Computed values

According to PW6B95-D3(BJ)//ωB97X-D3(BJ), the exchange reaction SiCl(CH₃)₃(g) + Al(CH₃)₃(g) → Si(CH₃)₄(g) + Al(CH₃)₂Cl(g) (remark: not checked against measurements) has a ΔH_rxn at 298 K of -59.9 kJ/mol.
According to transition-state theory on RPBE//r²SCAN+rVV10, the reaction O-H* + GaMe3 → O-GaMe2* + CH4 (first ligand exchange) on hydroxylated rutile SnO₂(110) with 4.7 terminal OH and 4.7 μ-OH per nm² (1.29 nm² cell) (remark: r2SCAN+rVV10 missed its lab check on barriers; a higher saddle may lie on the way; sensitive to the slab's thickness) has a log10 of the rate in s⁻¹ per unoccupied site for gas-phase reactant at 1 Torr crossing the barrier at 100 °C of -11.6, a log10 of the rate in s⁻¹ per unoccupied site for gas-phase reactant at 1 Torr crossing the barrier at 200 °C of -9.2, a log10 of the rate in s⁻¹ per unoccupied site for gas-phase reactant at 1 Torr crossing the barrier at 300 °C of -7.6 and a log10 of the rate in s⁻¹ per unoccupied site for gas-phase reactant at 1 Torr crossing the barrier at 400 °C of -6.5.